Computed values

## Sn6SiO8 (F-43m)
r2SCAN + SOC results
intrinsic electron or hole concentration at 900 K: 7.2e+15 cm^-3

## NaErO2 (R-3m)
r2SCAN results
highest lattice vibrational frequency: 563 cm^-1
highest LO phonon frequency at Γ: 563 cm^-1
mean phonon frequency: 280 cm^-1
equivalent Debye temperature for the first phonon frequency moment: 537 K
largest phonon DOS gap: 0 cm^-1
ZPVE: 52.1 meV atom⁻¹